Chevrel phase CeMo6Se8: calculated and measured properties

### Lattice constant a
| source | value | notes |
|---|---|---|
| DFT (PBEsol) | 9.307 Å | calculated |
| measured | 9.49 Å | rhombohedral, hexagonal axes |

### Lattice constant c
| source | value | notes |
|---|---|---|
| DFT (PBEsol) | 11.86 Å | calculated |
| measured | 11.98 Å | rhombohedral, hexagonal axes |